When H in an interstitial position in orthorhombic Pr2ThAl4 [Immm, #71] is calculated with r²SCAN (remark: 4f moments left out), the H binding energy (one added atom) is 0.93 eV, the relaxation volume Ω_rel of an interstitial hydrogen atom is -0.1 Å^3 and the net spin moment change of the simulation cell after inserting one hydrogen atom is -0.96 Bohr magnetons.

When interstitial H in Sc2ZrNbN4 [P4/mmm] is calculated with r²SCAN, the H binding energy (one added atom) is -1.73 eV, the relaxation volume Ω_rel of an interstitial hydrogen atom is 3.5 Å^3 and the net spin moment change of the simulation cell after inserting one hydrogen atom is 0.00 Bohr magnetons.

We ran r²SCAN on H in an interstitial position in trigonal Sr4Al5 [P-3m1, #164] and found that its H binding energy (one added atom) is 0.47 eV, its relaxation volume Ω_rel of an interstitial hydrogen atom is -4.0 Å^3 and its net spin moment change of the simulation cell after inserting one hydrogen atom is 0.00 Bohr magnetons.

When H in an interstitial position in cubic Na16W5Mo3O32 [P-43m, #215] is calculated with r²SCAN, the H binding energy (one added atom) is -1.43 eV, the relaxation volume Ω_rel of an interstitial hydrogen atom is 4.9 Å^3 and the net spin moment change of the simulation cell after inserting one hydrogen atom is 1 Bohr magnetons.

When H in an interstitial position in orthorhombic Gd3Pd [Pnma, #62] is calculated with r²SCAN, the H binding energy (one added atom) is 0.89 eV, the relaxation volume Ω_rel of an interstitial hydrogen atom is 1.4 Å^3 and the net spin moment change of the simulation cell after inserting one hydrogen atom is -0.56 Bohr magnetons.

When H in an interstitial position in tetragonal CaLaPd6 [P4/mmm, #123] is calculated with r²SCAN, the H binding energy (one added atom) is 0.50 eV, the relaxation volume Ω_rel of an interstitial hydrogen atom is 3.0 Å^3 and the net spin moment change of the simulation cell after inserting one hydrogen atom is 0.00 Bohr magnetons.

When interstitial H in Ca2Pd6B [P4/mmm] is calculated with r²SCAN, the H binding energy (one added atom) is 0.30 eV, the relaxation volume Ω_rel of an interstitial hydrogen atom is 2.5 Å^3 and the net spin moment change of the simulation cell after inserting one hydrogen atom is 0.00 Bohr magnetons.

When H in an interstitial position in monoclinic CaPr2Pd2 [C2/m, #12] is calculated with r²SCAN (remark: 4f moments left out), the H binding energy (one added atom) is 0.88 eV, the relaxation volume Ω_rel of an interstitial hydrogen atom is 2.7 Å^3 and the net spin moment change of the simulation cell after inserting one hydrogen atom is -0.93 Bohr magnetons.

We ran r²SCAN on H in an interstitial position in rhombohedral Lu2ScNi2 [R-3, #148] and found that its H binding energy (one added atom) is 0.94 eV, its relaxation volume Ω_rel of an interstitial hydrogen atom is -1.8 Å^3 and its net spin moment change of the simulation cell after inserting one hydrogen atom is 0.00 Bohr magnetons.

We ran BEEF-vdW on H in an interstitial position in rhombohedral Y2ScNi2 [R-3, #148] and found that its H binding energy (one added atom) is 0.75 eV, its relaxation volume Ω_rel of an interstitial hydrogen atom is -2.2 Å^3 and its net spin moment change of the simulation cell after inserting one hydrogen atom is 0.00 Bohr magnetons.

When H in an interstitial position in rhombohedral TbZrP2 [R-3m, #166] is calculated with r²SCAN (remark: 4f moments left out), the H binding energy (one added atom) is -0.78 eV, the relaxation volume Ω_rel of an interstitial hydrogen atom is 2.8 Å^3 and the net spin moment change of the simulation cell after inserting one hydrogen atom is 0.00 Bohr magnetons.

We ran r²SCAN on H in an interstitial position in tetragonal ErGa2Al2 [I4/mmm, #139] (remark: 4f moments left out) and found that its H binding energy (one added atom) is -0.47 eV, its relaxation volume Ω_rel of an interstitial hydrogen atom is 2.7 Å^3 and its net spin moment change of the simulation cell after inserting one hydrogen atom is 0.00 Bohr magnetons.

We ran r²SCAN on H in an interstitial position in orthorhombic Tb2Ir3Si5 [Ibam, #72] (remark: 4f moments left out) and found that its H binding energy (one added atom) is -0.43 eV, its relaxation volume Ω_rel of an interstitial hydrogen atom is 2.8 Å^3 and its net spin moment change of the simulation cell after inserting one hydrogen atom is 0.00 Bohr magnetons.

We ran r²SCAN on H in an interstitial position in trigonal Pd2Ga3 [P-3m1, #164] and found that its H binding energy (one added atom) is -0.82 eV, its relaxation volume Ω_rel of an interstitial hydrogen atom is 5.6 Å^3 and its net spin moment change of the simulation cell after inserting one hydrogen atom is 0.00 Bohr magnetons.

When H in an interstitial position in tetragonal SmOsSi3 [I4mm, #107] is calculated with r²SCAN (remark: 4f moments left out), the H binding energy (one added atom) is -0.38 eV, the relaxation volume Ω_rel of an interstitial hydrogen atom is 2.4 Å^3 and the net spin moment change of the simulation cell after inserting one hydrogen atom is 0.00 Bohr magnetons.